We ran a dielectric-dependent hybrid+SOC on the interface of BiScO3 with LaScO3 (substrate: BiScO3(001)) (remark: this method failed a lab check: barrier for electrons) and found that its conduction-band offset (second layer minus the first layer) is 1.82 eV.
We ran r2SCAN+rVV10 on tetragonal SnO2(100) on a monoclinic As2Te3(001) substrate and found that its separation work is 0.318 J/m², its shortest nearest-neighbour distance across the interface is 2.89 angstrom and its interface dipole is 1.23 eV.
We ran r2SCAN+rVV10 with HSE06 band edges on tetragonal CdGeAs2(101) with a half-Heusler TaRuSb(110) overlayer and found that its valence-band offset (film minus the substrate) is -0.154 eV and its conduction-band offset (film minus the substrate) is 0.639 eV.
We ran HSE06+SOC on the interface of Cd0.75Hg0.25S with Cd0.5Hg0.5S (substrate: InP(001)) and found that its conduction-band offset (second layer minus the first layer) is -0.270 eV, its valence-band offset (first layer minus the second layer) is -0.171 eV, its calculated energy gap of the first layer is 1.60 eV and its calculated energy gap of the second layer is 1.16 eV.
We ran r2SCAN+rVV10 with HSE06 band edges on monolayer WSe2 on Al(111) (remark: this method failed a lab check: a barrier's change between two contacts, against spectra) and found that its Schottky barrier to the conduction band is 0.663 eV and its Schottky barrier to the valence band is 1.09 eV.
We ran r2SCAN+rVV10 with HSE06 band edges on rhombohedral ZnPtF6(01-12) with a cubic GaSb(110) overlayer and found that its valence-band offset (film minus the substrate) is 3.24 eV and its conduction-band offset (film minus the substrate) is -0.413 eV.
We ran r2SCAN+rVV10 on F-43m AlAs(100) on I4/mcm SrS2(112) and found that its separation work is 1.08 J/m², its shortest nearest-neighbour distance across the interface is 2.26 angstrom and its interface dipole is 1.91 eV.
When a tetragonal FePt(001) contact to cubic TiPtGe(100) is calculated with r2SCAN+rVV10 with HSE06 band edges (remark: this method failed a lab check: a barrier's change between two metals on one substrate), the Schottky barrier to the conduction band is 0.976 eV and the Schottky barrier to the valence band is 0.529 eV.